GGA-PBEsol gives the (100) surface plane of Sc₅Co (C2/m, monoclinic) (thickness t = 10.1 Å) a surface energy per unit area of 1.2 J m-2.